{"formula": "monoclinic RhInNa2O4", "sg": "P2/m, No. 10", "case": "substitutional Pb impurity at the Na site (site 1 of 2), 1 in 8", "xc": "PBEsol+DMFT", "long-time d-shell moment in the paramagnet (maximum over sites) [μ_B]": 0.824, "maximum equal-time d-shell moment [μ_B]": 1.191}
{"formula": "monoclinic AlGa7P8", "sg": "Pm, No. 6", "xc": "PBEsol", "calculated largest energy gap near the Fermi level [eV]": 1.353, "calculated gap between the highest occupied and lowest unoccupied levels [eV]": 1.353}
{"formula": "tetragonal Al3AsSb2", "sg": "I-4m2, No. 119", "case": "(100) surface, 8.5 Å film", "xc": "HSE06", "calculated smallest direct gap [eV]": 1.682}
{"formula": "rhombohedral Al23NaN24", "sg": "R3, No. 146", "xc": "r²SCAN", "largest atomic spin magnetic moment [μ_B]": 0.469}
{"formula": "NiCuMg2Ge2", "case": "(010) film, about 12 Å thick ({001} on the underlying tetragonal axes)", "xc": "HSEsol", "calculated band gap [eV]": 0.00}
{"formula": "tetragonal Al4GaIr", "sg": "I41/amd, No. 141", "case": "(010) surface, 6.3 Å film", "xc": "r2SCAN+rVV10+SOC", "WF [eV]": 4.62}
{"formula": "monoclinic MoWTa2N4", "sg": "P2/m, No. 10", "case": "substitutional vanadium impurity at the Ta site (site 2 of 2), 1 in 8", "xc": "r2SCAN+SOC", "remark": "doubtful: it includes the strain energy of another functional's geometry", "substitutional energy [eV]": -0.11}
{"formula": "orthorhombic AlGa5P3Sb3", "sg": "Pmm2, No. 25", "case": "neutral missing Ga atom (site 4 of 5), 24-atom cell", "xc": "r2SCAN+D3(BJ)", "remark": "doubtful: the moment doesn't fit the electron count, so bands are partly filled on this k-mesh", "M_tot per cell [μ_B]": 1.719, "largest atomic spin magnetic moment [μ_B]": 0.275}
{"formula": "LiCaAs", "sg": "Pnma", "case": "(001) surface, 11.8 Å film", "xc": "LDA", "remark": "doubtful: it includes the strain energy of another functional's geometry", "specific surface energy [J m-2]": 0.92}
{"formula": "monoclinic Al5GaP3As3", "sg": "Pm, No. 6", "case": "neutral missing Al atom (site 2 of 5), 24-atom cell, from the pure elements", "xc": "PBEsol", "formation enthalpy [eV]": 3.85}
{"formula": "orthorhombic SnGaZnSb3", "sg": "Imm2, No. 44", "case": "neutral missing Sb atom (next to 2 Sn and 2 Zn), 30-atom cell", "xc": "PBEsol", "DOS within ~0.4 eV of EF [states/eV per atom]": 0.203}
{"formula": "Ti2Cu3Al3", "sg": "Pmmm", "case": "neutral Ti-on-Al antisite (site 1 of 3), 32-atom cell, from the pure elements", "xc": "PBEsol", "formation enthalpy [eV]": 0.86}